{"compound": "Ho5Tl3", "space_group": "I4/mcm", "method": "GGA-PBE", "density ρ [g/cc]": 10.59, "decomposition energy (negative if stable) [meV per atom]": 10, "density of states at the Fermi energy [per eV per atom]": 0.82}
{"compound": "Tl2MgCdF6", "space_group": "P4/mmm", "method": "HSE", "calculated lowest direct bandgap [eV]": 5.11, "density ρ [g/cc]": 6.91, "decomposition energy (negative if stable) [meV per atom]": 21}
{"compound": "Li2MnCrO4", "space_group": "C2/c", "method": "PBE+U", "formation energy [eV/atom]": -2.22}
{"compound": "ThB2O5", "space_group": "P21/m", "method": "r²SCAN", "formation energy [eV/atom]": -3.00}
{"compound": "Cr2F9", "space_group": "P1", "method": "r2SCAN+U", "density ρ [g/cc]": 3.35, "density of states at the Fermi energy [per eV per atom]": 0.40}
{"compound": "Co2HfSi", "space_group": "Fm-3m", "method": "GGA-PBE", "formation energy [eV/atom]": -0.55}
{"compound": "La2NiRhO6", "space_group": "P21/c", "method": "r2SCAN+U", "calculated lowest direct bandgap [eV]": 0.29}
{"compound": "Mn2FeOF5", "space_group": "P-421m", "method": "r²SCAN", "average volume per atom [A^3/atom]": 12.1}